First-principles data

* tetragonal SnO2 (tin dioxide) (P42/nmc), neutral Sn self-interstitial (Sn_i), 24-atom supercell, Sn-rich conditions: r2SCAN defect formation enthalpy ΔHf 10.12 eV
* trigonal Ti3ZrHf4S16 (P-3m1), neutral Hf self-interstitial (Hf_i), 24-atom supercell: optB88-vdW (remark: doubtful) net spin magnetisation per cell 0.341 μ_B, maximum local spin moment 0.083 μ_B
* orthorhombic MoW2Si6 (Fmmm), Nb dopant on a W site (Nb_W), 1 of 6 replaced: r2SCAN electronic DOS in a window of about ±0.4 eV centered on the Fermi energy 0.155 states/eV per atom
* (110) rock-salt barium sulfide surface (Fm-3m), 20.2 Å slab: HSE06 EA 1.87 eV [expt.: BaS (cubic, Fm-3m): electron affinity 0.84 eV (800 K)]
* tetragonal MgGeAs2 (magnesium germanium arsenide) (I-42d): r2SCAN largest normal-mode wavenumber at the simulation cell's Brillouin-zone center 294.3 cm⁻¹
* Heusler GaPd2Li (Fm-3m), neutral antisite Pd on the Li sublattice (Pd_Li), 32-atom supercell: PBE (remark: doubtful) electronic DOS in a window of about ±0.4 eV centered on the Fermi energy 0.365 states/eV per atom
* Ru (Fm-3m): optB86b-vdW theoretical band gap 0.00 eV [expt.: Ru (phase not stated): band gap 0 eV (a metal, no gap)]
* (11-20) rhombohedral germanium telluride surface, 8.4 Å slab: LAK ionization energy 4.74 eV
* monoclinic Zr3HfSe7S (C2): r2SCAN CBM effective mass 0.23 mₑ
* rhombohedral LaCsS2 (R-3m), neutral S vacancy defect (Vac_S), +2% biaxial strain in the (0001) plane of the ordered structure, 28-atom supercell, referenced to the pure elements: r2SCAN (remark: doubtful: it includes the strain energy of another functional's geometry) defect formation enthalpy ΔHf 5.13 eV
* monoclinic Mo3NbS4Se4 (Pm), Sb dopant on a Se site (Sb_Se) (site 1 of 4), 12.5% Sb doping: GFN1-xTB (tight binding) electronic DOS in a window of about ±0.4 eV centered on the Fermi energy 0.389 states/eV per atom
* tetragonal Cr2CuSe4 (I41/amd): PBEsol (remark: doubtful: the average over energy may be far from the value at the Fermi level itself, and can even change the other way) electronic DOS in a window of about ±0.4 eV centered on the Fermi energy 0.346 states/eV per atom